{"compound": "GaAl3Sb4", "space_group": "P-43m", "method": "HSE06", "calculated band gap Eg [eV]": 1.1}
{"compound": "TiReB", "space_group": "Cmcm", "system": "(151) surface", "method": "r2SCAN", "vacuum work function [eV]": 3.9}
{"compound": "Er3Cu3Sb4", "space_group": "I-43d", "method": "HSE06", "remark": "without spin-orbit coupling", "valence-band Nv*K* at the HSE06 level": 10.7, "smallest eigenvalue of the HSE06 hole effective mass tensor [m_e]": 0.74, "largest eigenvalue of the HSE06 hole effective mass tensor [m_e]": 0.74, "smallest HSE06 direct gap between the top two valence bands near the band edge [eV]": 0.00, "assured Nv*K* for holes (HSE06)": 10.7, "assured HSE06 hole DOS effective mass [m_e]": 3.58}
{"compound": "Ho(OH)2Br", "space_group": "P2_1/m", "method": "HSE06+D3", "density [g/cm³]": 6.38, "ΔE vs. competing phases [meV per atom]": -39}
{"compound": "ZrTiAs2 (10-11) surface", "space_group": "P6_3mc", "method": "r2SCAN", "surface energy σ [J/m2]": 1.3}
{"compound": "LaBN2", "space_group": "P-1", "method": "HSE06", "ΔHf [eV per atom]": -1.5}
{"compound": "KAuTe", "space_group": "P63/mmc", "system": "(11-24) surface", "method": "r2SCAN", "E_vac − E_VBM [eV]": 4.0}
{"compound": "Sc4SbS2 (023) surface", "space_group": "Cmcm", "method": "r2SCAN", "surface energy σ [J/m2]": 1.0}
{"compound": "Ba2CaO3", "space_group": "P-3m1", "method": "rev-vdW-DF2", "magnetic moment per atom [μB per atom]": 0.0}
{"compound": "Ag6GeO4(SO4)", "space_group": "I4_1/amd", "system": "Ga on the Ge site", "method": "the study of a defect (r2SCAN, against HSE06's band edges)", "defect formation enthalpy at mid-gap EF under the growth conditions most favourable to the defect [eV]": 1.29}
{"compound": "Ru2SeS3", "space_group": "P2_1", "system": "P on the S site", "method": "the study of a defect (r2SCAN, against HSE06's band edges)", "defect formation enthalpy at mid-gap EF under the growth conditions most favourable to the defect [eV]": 1.01, "defect formation energy at mid-gap on the lowest-energy site under the most favorable growth conditions [eV]": 1.01}
{"compound": "TaNb6Ga (100) surface", "space_group": "Pm-3", "method": "r2SCAN", "remark": "on the Nb2Ga side of (100), next to Nb", "dissociation barrier of adsorbed H2O (r2SCAN) [eV]": 0.30, "final-state energy for H2O dissociation onto adjacent sites (r2SCAN) [eV]": -2.67, "r2SCAN saddle-point energy for H2O dissociation [eV]": -0.626}